3C-SiC, +3% biaxial strain in the (111) plane by GFN1-xTB (tight binding) → calculated smallest direct gap 3.616 eV; vs observed: unstrained SiC (cubic, F-43m): smallest direct gap = 6.0 eV (300 K)
cubic perovskite KBiO<sub>3</sub> by PBE → density of states within about 0.2 eV of the Fermi level 0.432 states/eV per atom, shear modulus (Hill average) 64.75 GPa, Young's modulus (Hill average) 154.0 GPa, elastic constant C11 214.8 GPa, elastic constant C12 16.60 GPa, elastic constant C44 48.39 GPa
PbTi<sub>2</sub>SnO<sub>6</sub> (P4/mmm, #123) by PBEsol → volume 12 Å³ per atom
B2 WMo (Pm-3m) by PBEsol → density of states within about 0.2 eV of the Fermi level 0.518 states/eV per atom, mean Fermi velocity 6.440 10⁵ m/s, Drude plasma energy (mean over directions) 7.436 eV, resistivity times mean free path, ρλ (mean over directions) 7.296 10⁻¹⁶ Ω m²